Within r²SCAN, a dilute Co solute in Sr2IrO4 (I41/acd) (remark: it replaces Ir; with a chemical potential of -0.06 eV for the replaced atom) is found to have a heat of solution ΔH_sol from the pure element of -1.11 eV.
A single aluminum impurity atom in YMg2Cu9 (No. 194) was studied in r²SCAN (remark: it replaces Cu; with a chemical potential of -0.1 eV for the replaced atom), where its heat of solution ΔH_sol from the pure element equals -0.68 eV.
A dilute Cu solute in HfTi7N8 (Fm-3m) was studied in r²SCAN (remark: it replaces Hf; with a chemical potential of -2.08 eV for the replaced atom), where its heat of solution ΔH_sol from the pure element equals 2.05 eV.
A single tungsten impurity atom in MAX-phase Ti2AlN was studied in r²SCAN (remark: it replaces Al; with a chemical potential of -0.78 eV for the replaced atom), where its heat of solution ΔH_sol from the pure element equals 0.71 eV.
Within r²SCAN, a dilute Si solute in LaRu2As2 (I4/mmm) (remark: it replaces As; with a chemical potential of -0.68 eV for the replaced atom) is found to have a heat of solution ΔH_sol from the pure element of -1.09 eV.
A single palladium impurity atom in Nb5Si3 (No. 193) was studied in r²SCAN (remark: it replaces Nb; with a chemical potential of -0.26 eV for the replaced atom), where its heat of solution ΔH_sol from the pure element equals 0.22 eV.
A dilute Ni solute in η-AuSn4 (Ccce) was studied in r²SCAN (remark: it replaces Au; with a chemical potential of -0.29 eV for the replaced atom), where its heat of solution ΔH_sol from the pure element equals -0.42 eV.
Within r²SCAN, a single phosphorus impurity atom in Y4C5 (No. 55) (remark: it replaces C; with a chemical potential of -0.58 eV for the replaced atom) is found to have a heat of solution ΔH_sol from the pure element of -2.52 eV.
Within r²SCAN, a single calcium impurity atom in hexagonal Ti5Si3 (remark: it replaces Ti; with a chemical potential of -0.71 eV for the replaced atom) is found to have a heat of solution ΔH_sol from the pure element of 1.35 eV.
Within r²SCAN, a dilute Si solute in Hf2InC MAX phase (P63/mmc) (remark: it replaces In; with a chemical potential of -0.94 eV for the replaced atom) is found to have a heat of solution ΔH_sol from the pure element of -0.55 eV.
A single aluminum impurity atom in MnCu7 (No. 225) was studied in r²SCAN (remark: it replaces Mn; with a chemical potential of -0.18 eV for the replaced atom), where its heat of solution ΔH_sol from the pure element equals -1.02 eV.
Within r²SCAN, a dilute Cu solute in Co23B6 (Fm-3m) (remark: it replaces Co; with a chemical potential of 0.0 eV for the replaced atom) is found to have a heat of solution ΔH_sol from the pure element of 0.07 eV.
A single copper impurity atom in Zr2Ga3 (No. 43) was studied in r²SCAN (remark: it replaces Ga; with a chemical potential of -0.53 eV for the replaced atom), where its heat of solution ΔH_sol from the pure element equals 0.24 eV.
Within r²SCAN, a single copper impurity atom in Ce2PtIn8 (No. 123) (remark: it replaces Pt; with a chemical potential of -2.02 eV for the replaced atom) is found to have a heat of solution ΔH_sol from the pure element of -0.14 eV.
A dilute Au solute in Ru2Si (Pnma) was studied in r²SCAN (remark: it replaces Ru; with a chemical potential of 0.0 eV for the replaced atom), where its heat of solution ΔH_sol from the pure element equals 1.01 eV.
A single scandium impurity atom in YNi2Al3 (No. 191) was studied in r²SCAN (remark: it replaces Y; with a chemical potential of -0.92 eV for the replaced atom), where its heat of solution ΔH_sol from the pure element equals -0.88 eV.
Within r²SCAN, a dilute Zr solute in Hf2TiN2 (C2/m) (remark: it replaces Hf; with a chemical potential of -0.37 eV for the replaced atom) is found to have a heat of solution ΔH_sol from the pure element of -0.46 eV.
Within r²SCAN, a dilute Cu solute in ZrNi2Zn20 (Fd-3m) (remark: it replaces Ni; with a chemical potential of -1.3 eV for the replaced atom) is found to have a heat of solution ΔH_sol from the pure element of -0.49 eV.
A dilute Ag solute in Ni4GeSi3 (P21/m) was studied in r²SCAN (remark: it replaces Si; with a chemical potential of -0.31 eV for the replaced atom), where its heat of solution ΔH_sol from the pure element equals 1.26 eV.
A single cobalt impurity atom in Ti3SiN (No. 63) was studied in r²SCAN (remark: it replaces Si; with a chemical potential of -2.0 eV for the replaced atom), where its heat of solution ΔH_sol from the pure element equals -0.09 eV.
Within r²SCAN, a single silicon impurity atom in V3B2 (No. 127) (remark: it replaces B; with a chemical potential of -1.99 eV for the replaced atom) is found to have a heat of solution ΔH_sol from the pure element of -0.54 eV.
Within r²SCAN, a single niobium impurity atom in Ni2Ta9S6 (No. 189) (remark: it replaces Ta; with a chemical potential of -0.3 eV for the replaced atom) is found to have a heat of solution ΔH_sol from the pure element of -0.48 eV.
Within r²SCAN, a single silicon impurity atom in Zr6RhTe2 (No. 189) (remark: it replaces Te; with a chemical potential of -2.42 eV for the replaced atom) is found to have a heat of solution ΔH_sol from the pure element of -2.41 eV.
Within r²SCAN, a single germanium impurity atom in orthorhombic PtSi (No. 62) (remark: it replaces Si; with a chemical potential of -0.44 eV for the replaced atom) is found to have a heat of solution ΔH_sol from the pure element of 0.03 eV.